Ca2PdIrIn intermetallic (Pnma, no. 62)
functional: BEEF-vdW
density of states within about 0.4 eV of the Fermi level: 0.458 states/eV per atom

LuAu2Sn (Fm-3m)
functional: LDA (VWN)
density of states within about 0.4 eV of the Fermi level: 0.341 states/eV per atom

Ca2LaIn9 intermetallic (I4/mmm, no. 139), I4/mmm configuration, 56% heteroatomic pairs
functional: DFT (PBEsol)
density of states within about 0.4 eV of the Fermi level: 0.501 states/eV per atom
energy relative to the P4/mmm order: 2.998 meV/atom

WNbO4 (tungsten niobium oxide) (I4_1md, no. 109)
functional: DFT-LDA
density of states within about 0.4 eV of the Fermi level: 0.334 states/eV per atom